We ran r2SCAN on r2SCAN+rVV10 geometries on an Al atom (bonded to H and N, and to 2 Ru of the surface) of intact adsorbed AlH3(NMe3) on bare (110) face of RuAl (coverage 1.00 per nm²) (remark: partly dissociated, with a bond stretched by over 18%) and found that its ground-state q_Bader(Al) is 2.14 e, its Q_Bader of Al (final state, incl. core-hole charge) is 1.38 e and its increase in the adsorbate's Bader electron population with the core hole (an overestimate of the charge transfer) is 1.50.
When an Al-on-Si substitution (Al_Si) in WSi2 [I4/mmm, tetragonal] is calculated with r2SCAN, the Bader charge on Al is 2.07 e, the local magnetic moment on Al is 0.0 μ_B, the Ω_rel is 2.1 Å^3, the shortest Al-Si interatomic distance is 2.57 Å and the shortest Al-W interatomic distance is 2.63 Å.
We ran r2SCAN on a Na-on-Al substitution (Na_Al) in corundum (Al2O3) (charge -2, atom: Al with 6 O at 1.89 to 1.93 Å, 2.7 Å from the defect) and found that its Al Bader charge q (ground state) is 2.52 e and its Δq_Bader(Al) relative to the pristine bulk is 0.00 e.
We ran r2SCAN on r2SCAN+rVV10 geometries on an Al atom (bonded to 3 C, and to 3 Cu of the surface) of intact adsorbed AlEt3 on adsorbate-free Cu(111) (coverage 1.14 per nm²) and found that its ground-state q_Bader(Al) is 2.14 e, its Q_Bader of Al (final state, incl. core-hole charge) is 1.59 e and its increase in the adsorbate's Bader electron population with the core hole (an overestimate of the charge transfer) is 1.17.
We ran r2SCAN on an arsenic–aluminum divacancy (V_As–V_Al) in zinc-blende AlAs [F-43m, cubic] (charge -2, atom: Al with 4 As at 2.40 to 2.50 Å, 3.9 Å from the defect) (remark: the vacancy's electrons may be shared out unevenly) and found that its Al Bader charge q (ground state) is 1.96 e and its Δq_Bader(Al) relative to the pristine bulk is -0.03 e.
When an Al atom (bonded to O and 2 C, and to O of the surface) of intact adsorbed AlMe2(OiPr) on low-cristobalite SiO2 (101) facet carrying trimethylsilyloxy groups at 2.4/nm² and OH at 2.4/nm² (coverage 0.61 per nm²) is calculated with r2SCAN on r2SCAN+rVV10 geometries (remark: one of several forms of this termination), the ground-state q_Bader(Al) is 2.36 e, the Q_Bader of Al (final state, incl. core-hole charge) is 2.58 e and the increase in the adsorbate's Bader electron population with the core hole (an overestimate of the charge transfer) is 0.16.
We ran r2SCAN on the vacancy-S pair (V_N–S_N) in w-AlN (charge 0) and found that its Al Bader charge (one atom, 1.4 Å from the defect center) is 1.02 e, its Al Bader charge (one atom, 2.3 Å from the defect center) is 1.75 e, its Al Bader charge (one atom, 2.4 Å from the defect center) is 1.67 e, its average net Bader charge of 2 nitrogen atoms at a distance of 2.7 Å from the defect centre is -2.40 e, its Al Bader charge (one atom, 2.7 Å from the defect center) is 2.37 e and its N Bader charge (one atom, 2.8 Å from the defect center) is -2.41 e.
When a surface Al atom (bonded to 6 Ni and 2 Al, and to 2 O of the adsorbate; 0.3 Å above the adsorbate-free surface's top heavy atom) beside reacted O3 (split into 3 × O (on Al and Ni)) on bare NiAl(110) (coverage 1.08 per nm²) is calculated with r2SCAN on r2SCAN+rVV10 geometries (remark: other products may be lower), the ground-state q_Bader(Al) is 2.08 e and the Q_Bader of Al (final state, incl. core-hole charge) is 1.52 e.
When amorphous Ru70Ta30 with one Ru atom replaced by Al (mean over sites) is calculated with r2SCAN (remark: a learned potential made the glass), the Bader charge on the Al atom is 1.82 e, the V_Bader(Al) is 6.0 Å^3, the Al magnetic moment is 0.0 μ_B and the nearest-neighbour distance from Al is 2.48 Å.
We ran r2SCAN on Al_i in amorphous TiB2 (relaxed from the largest voids, mean over sites) (remark: a learned potential made the glass) and found that its atoms-in-molecules (AIM) charge on Al in its relaxed site is 1.90 e, its volume of the Bader basin of Al at its resting site is 6.5 Å^3, its magnetic moment of Al at rest (not at a saddle point) is 0.0 μ_B and its minimum interatomic distance to Al at its resting site is 2.14 Å.
When an Al atom (in AlCl2; bonded to 2 Cl, and to 2 Si of the surface) of reacted AlMeCl2 (split into AlCl2 (on Ni and Si) and CH3 (on Si)) on clean (010) face of orthorhombic NiSi (Pnma, shortest axis b) (coverage 0.89 per nm²) is calculated with r2SCAN on r2SCAN+rVV10 geometries (remark: the thin slab distorts; the surface is metastable, as it has a lower form; other products may be lower), the ground-state q_Bader(Al) is 2.10 e, the Q_Bader of Al (final state, incl. core-hole charge) is 1.09 e and the increase in the adsorbate's Bader electron population with the core hole (an overestimate of the charge transfer) is 1.79.
When Al on Ti's site in amorphous Ti35Al15N50 (mean over sites) is calculated with r2SCAN (remark: a learned potential made the glass), the Bader charge on the Al atom is 2.44 e, the V_Bader(Al) is 4.2 Å^3, the Al magnetic moment is 0.0 μ_B and the nearest-neighbour distance from Al is 1.88 Å.
When Al diffusing by the vacancy mechanism in TaB2 [P6/mmm, hexagonal] (on Ta's site, paired with a vacancy of Ta) is calculated with r2SCAN, the QTAIM (Bader) net atomic charge of Al at the saddle point is 2.27 e, the μ(Al) at the transition state is 0.0 μ_B, the relaxation volume ΔV_rel at the transition state is 2.2 Å^3, the shortest Al–B separation in the transition-state geometry is 2.20 Å and the shortest Al–Ta separation in the transition-state geometry is 2.47 Å.
We ran r2SCAN (VASP) on Al on C's site at the stacking fault (4,1) on (0001) in SiC [P63mc, hexagonal] (4H polytype, Zhdanov numbers counted towards the Si face, charge -1) and found that its QTAIM charge of Al in the site adjacent to the fault plane is 2.0 e, its minimum Al–Si separation for the site nearest the fault plane is 2.175 Å, its Al off-site displacement (site nearest the fault plane) is 0.01 Å, its net atomic charge of Al from Bader analysis, far from the fault is 2.0 e, its distance from Al to its nearest Si neighbor in the bulk-like region far from the fault is 2.169 Å and its off-site shift Δr(Al) at a site remote from the fault is 0.01 Å.
We ran r2SCAN on Al on Zr's site next to interstitial H in monoclinic ZrO2 [P21/c] (charge 0, atom: Al with 6 O at 1.87 to 2.13 Å, part of the defect) and found that its Al Bader charge q (ground state) is 2.52 e.
We ran r2SCAN on an Al atom (bonded to 3 O at 1.80 to 1.86 Å and 2 Pt at 2.45 to 2.83 Å; 2.2 Å into the amorphous Al2O3 from the electrode's outer plane) in a stack of Pt/a-Al2O3/Pt junction with (111)-oriented electrodes (remark: one small model of the interface) and found that its q_Bader(Al) in the ground state is 2.47 e and its increase in electron population on the core-hole atom from states within about 1 eV of the Fermi energy is 0.04.
We ran r2SCAN on an added Al atom in a-SiCN:H (H content 21 at.%) (charge +2, mean over cells' lowest sites) (remark: the glass is a bond-switching model; the guest binds to a flaw of the glass in some cells; charge or spin leaves the guest in some cells) and found that its Bader charge on the Al atom is 2.46 e and its net spin moment is 1 μ_B.
We ran r2SCAN on Al at an interstitial site (Al_i) in MoP [P-6m2, hexagonal] and found that its Bader charge on Al is 2.12 e, its local magnetic moment on Al is 0.0 μ_B, its Ω_rel is 15.7 Å^3, its shortest Al-P interatomic distance is 2.15 Å and its shortest Al-Mo interatomic distance is 2.51 Å.
When an Al atom (in AlCl2; bonded to 2 Cl, and to Si of the surface) of the adsorbed product of the step Si-H* + AlCl3 → Si-AlCl2* + HCl on Si(100)-(2×1), with one H on each dimer atom (coverage 0.85 per nm²) is calculated with r2SCAN on r2SCAN+rVV10 geometries (remark: the product may have lower forms), the ground-state q_Bader(Al) is 2.12 e, the Q_Bader of Al (final state, incl. core-hole charge) is 1.34 e and the increase in the adsorbate's Bader electron population with the core hole (an overestimate of the charge transfer) is 1.33.
We ran r2SCAN on Al_i in amorphous Sc2O3 (charge +1, mean over cells' lowest sites) (remark: a learned potential made the glass; charge or spin leaves the guest in some cells) and found that its Bader charge on the Al atom is 2.02 e and its net spin moment is 0 μ_B.
When amorphous Ni50Zr50 with one Zr atom replaced by Al (mean over sites) is calculated with r2SCAN (remark: a learned potential made the glass), the Bader charge on the Al atom is 0.93 e, the V_Bader(Al) is 11.8 Å^3, the Al magnetic moment is 0.0 μ_B and the nearest-neighbour distance from Al is 2.48 Å.
We ran r2SCAN on Al_i in amorphous Ta2O5 (charge +3, mean over cells' lowest sites) (remark: a learned potential made the glass) and found that its Bader charge on the Al atom is 2.60 e and its net spin moment is 0 μ_B.
We ran r2SCAN on Al_i in a-SiBCN:H (8% H) (charge +3, mean over cells' lowest sites) (remark: the glass is a bond-switching model; the guest binds to a flaw of the glass in some cells) and found that its Bader charge on the Al atom is 2.50 e and its net spin moment is 0 μ_B.
When Al/1H-MoTe2 monolayer with one upper-face Te monovacancy (one Al atom, no substrate) (where it lands from below) is calculated with r2SCAN+rVV10, the Bader charge on the Al atom is 0.75 e, the m_Hirshfeld(Al) is 0.00 μ_B, the net spin moment is 1 μ_B and the nearest-neighbour Al–Te distance is 2.86 Å.
When Al_i in amorphous Ru80P20 (relaxed from the largest voids, mean over sites) is calculated with r2SCAN (remark: a learned potential made the glass), the atoms-in-molecules (AIM) charge on Al in its relaxed site is 2.15 e, the volume of the Bader basin of Al at its resting site is 4.5 Å^3, the magnetic moment of Al at rest (not at a saddle point) is 0.0 μ_B and the minimum interatomic distance to Al at its resting site is 2.41 Å.
We ran r2SCAN on an extra Al atom in organosilicate glass (SiCOH) with CH2 as a quarter of its bridges (charge +1, mean over cells) (remark: the glass is a bond-switching model; an electronic state is unsure) and found that its Bader charge of Al at the migration saddle point is 1.78 e, its net spin moment at the migration saddle point is 0 μ_B, its shortest interatomic distance to Al at the migration transition state is 1.58 Å and its strain energy of the glass at the transition state of migration is 4.13 eV.
When Al on N's site in Mo2N [I41/amd] is calculated with r2SCAN, the Bader charge on Al is 1.18 e, the local magnetic moment on Al is 0.0 μ_B, the Ω_rel is 14.0 Å^3, the shortest Al-Mo interatomic distance is 2.30 Å and the shortest Al-N interatomic distance is 2.83 Å.
We ran r2SCAN on the vacancy-Al pair (V_Zn–Al_Zn) in wurtzite ZnO (charge -1, atom: Al with 4 O at 1.73 to 1.80 Å, part of the defect) and found that its Al Bader charge q (ground state) is 2.47 e.
We ran r2SCAN on a single Al impurity atom in a bond-switched amorphous SiO2 network at ordinary density (charge +2, mean over cells' lowest sites) (remark: the glass is a bond-switching model) and found that its Bader charge on the Al atom is 1.87 e and its net spin moment is 1 μ_B.
We ran r2SCAN on r2SCAN+rVV10 geometries on a surface Al atom (bonded to 8 Al, and to O of the adsorbate; 0.2 Å above the adsorbate-free surface's top heavy atom) beside the adsorbed product of the step MoO2Cl2 → MoO2Cl* + Cl* on adsorbate-free Al(111) (coverage 0.91 per nm²) (remark: not fully relaxed in its magnetic state; the product may have lower forms) and found that its ground-state q_Bader(Al) is 0.97 e and its Q_Bader of Al (final state, incl. core-hole charge) is -0.24 e.
When an Al atom (in C4H10AlO; bonded to O and C, and to 2 F of the surface) of reacted AlMe2(OiPr) (split into C4H10AlFO (with F from the slab, on F) and CH3 (on Si)) on β-Si3N4(0001) with 6.0 F and 6.0 NH per nm² (coverage 0.67 per nm²) is calculated with r2SCAN on r2SCAN+rVV10 geometries (remark: other products may be lower), the ground-state q_Bader(Al) is 2.42 e, the Q_Bader of Al (final state, incl. core-hole charge) is 2.77 e and the increase in the adsorbate's Bader electron population with the core hole (an overestimate of the charge transfer) is 0.18.
We ran r2SCAN (VASP) on Al on Sc's site at the antiphase boundary on (111) in Al3Sc [Pm-3m, cubic] (with a shift of 1/2[1-10]) and found that its QTAIM charge of Al in the site adjacent to the fault plane is 0.1 e, its minimum Al–Al separation at the site nearest the fault is 2.825 Å, its Al off-site displacement (site nearest the fault plane) is 0.19 Å, its net atomic charge of Al from Bader analysis, far from the fault is 0.2 e, its shortest aluminum–aluminum interatomic distance well away from the fault is 2.840 Å and its off-site shift Δr(Al) at a site remote from the fault is 0.00 Å.